Crystal  System  Functional  Remark  Result
clean, 2×1-reconstructed (001) face of silicon  band of the twist of SiH2 bonded to two Si (mixed with the wag of SiH2 bonded to two Si; one mode per cell) at the reacting site after the step Si2H6(g) → Si2H5* + H* (at the two atoms of one dimer (bare Si and bare Si)), lateral cell size 2.4 nm²  rev-vdW-DF2  not checked against measurements; the product may have lower forms  per-cell infrared absorption intensity for light polarized normal to the surface 0.1 km/mol
(101) surface of α-cristobalite SiO2 with 4.9 Q³ silanols/nm²  band of the antisymmetric deformation of CH3 bonded to Hf (2 modes per cell) at the reacting site after the step O-H* + Hf(MeCp)2Me(OMe) → O-Hf(MeCp)2Me* + MeOH, lateral cell size 1.6 nm²  rev-vdW-DF2  not checked against measurements; the product may have lower forms  per-cell infrared absorption intensity for light polarized normal to the surface 2.9 km/mol
β-Si3N4(0001) with 6.0 OH and 6.0 NH per nm²  band of the O-H stretch of hydrogen-bonded OH bonded to Si (one mode per cell) at the reacting site after the step O-H* + HfCl4 → O-HfCl3* + HCl, 1.5 nm² cell  DFT-PBEsol  not checked against measurements; the product may have lower forms; rough, from few k-points  IR intensity per cell summed over both in-plane directions 1200 km/mol
bare Mo(110)  band of the skeletal bend at CH bonded to two C and Co (mixed with the antisymmetric Co-C stretch of CH bonded to two C and Co; 2 modes per cell) at the reacting site after the step CoCp(CO)2 → Co(C5H5)(CO)* + CO*, 1.1 nm² cell  DFT-PBEsol  not checked against measurements; the product may have lower forms  per-cell infrared absorption intensity for light polarized normal to the surface 0.2 km/mol
amorphous HfO2 with 6.7 OH per nm²  band of the skeletal bend at Hf bonded to six O (mixed with the skeletal bend at Hf bonded to Cl and six O; antisymmetric Hf-O stretch of OH bonded to two Hf; one mode per cell) at the reacting site after the step O-H* + O-HfCl3* → (O)2HfCl2* + HCl (earlier: HfCl4 binds at O-H and loses Cl as HCl), 1.2 nm² cell  rev-vdW-DF2  not checked against measurements; one small patch, and a learned potential made the glass; the product may have lower forms; less sure, as it couples to atoms that were held  per-cell infrared absorption intensity for light polarized normal to the surface 1.9 km/mol
hydroxyl-covered (0001) face of alpha-Al2O3 with 15.3 bridged OH groups/nm²  band of the rock of CH3 bonded to Si (mixed with the bend of OH bonded to two Al; the highest in wavenumber of 3 such; 2 modes per cell) at the reacting site before the step O-SiMe3* + Al2Me6 → O-Al2Me5* + SiMe4 (earlier: SiMe3(NMe2) binds at O-H and loses NMe2 as HNMe2), lateral cell size 1.4 nm²  DFT-PBEsol  not checked against measurements; rough, from few k-points  IR intensity per cell summed over both in-plane directions 210 km/mol
bare (0001)-oriented Ru  band of the antisymmetric C-H stretch of CH3 bonded to N (the highest in wavenumber of 3 such; 2 modes per cell) at the reacting site after the step Ta(NMe2)5 → Ta(NMe2)4* + NMe2*, lateral cell size 1.0 nm²  r²SCAN+rVV10  not checked against measurements; the product may have lower forms  per-cell infrared absorption intensity for light polarized normal to the surface 2.6 km/mol
AlN(10-10) with NH2 and H coadsorbed one per site on all first-layer Al and N atoms respectively  band of the rock of NH2 bonded to Al (mixed with the Al-N stretch of NH2 bonded to Al; the lower in wavenumber of 2 such; 2 modes per cell) at the reacting site before the step N-H* + N-Hf(NH2)3* → (N)2Hf(NH2)2* + NH3 (earlier: HfCl4 binds at N-H and loses Cl as HCl, then NH3 replaces the grafted group's Cl with NH2, releasing HCl (three times)), lateral cell size 0.9 nm²  rev-vdW-DF2  not checked against measurements  per-cell infrared absorption intensity for light polarized normal to the surface 16 km/mol
bare (-111) surface of monoclinic ZrO2  band of the Si-O stretch of O bonded to Si and two Zr (mixed with the skeletal bend at Si bonded to three C and O; one mode per cell) at the reacting site after the step SiMe3(NMe2) → SiMe3* + NMe2*, lateral cell size 1.3 nm²  r²SCAN+rVV10  not checked against measurements; the product may have lower forms  per-cell infrared absorption intensity for light polarized normal to the surface 190 km/mol
InGaZnO4 (amorphous, surface OH: 6.9 nm⁻²)  band of the bend of OH bonded to Ga and In (the lower in wavenumber of 2 such; one mode per cell) at the reacting site before the step O-H* + O-MoO2Cl* → (O)2MoO2* + HCl (earlier: MoO2Cl2 binds at O-H and loses Cl as HCl), lateral cell size 1.2 nm²  DFT-PBEsol  not checked against measurements; one small patch, and a learned potential made the glass; rough, from few k-points  IR intensity per cell summed over both in-plane directions 47 km/mol
bare (111)-oriented Rh  band of the antisymmetric C-H stretch of CH3 bonded to Al and Rh (2 modes per cell) at the reacting site before the step Cl* + AlMe2* → AlMe2Cl (earlier: AlMe2Cl monomer dissociates at its bond to Cl), lateral cell size 1.0 nm²  r²SCAN+rVV10  not checked against measurements  per-cell infrared absorption intensity for light polarized normal to the surface 2.2 km/mol